Calculated properties

| Compound | Case | Theory | Remark | Result |
|---|---|---|---|---|
| H interstitial in amorphous In-Ga-Zn-O (In:Ga:Zn = 2:2:1) | 168-atom sample no. 2 | r²SCAN | a learned potential made the glass; not checked against measurements; the RPA puts such levels lower in energy | level depth E_C − ε(+1/-1) with each charge at its own most stable site (charge -1 limited to the hydride form) -0.89 eV; trap depth below E_C of the (+1/-1) level, with the energetically preferred site taken for each charge -0.78 eV |
| gas-phase dissociative electron attachment e⁻ + GaMe2(OSiMe3) → GaMe(OSiMe3)⁻ + CH3 | - | B2GP-PLYP-D3(BJ)//ωB97X-D3(BJ) | not checked against measurements | thermochemical threshold at 0 K 1.59 eV |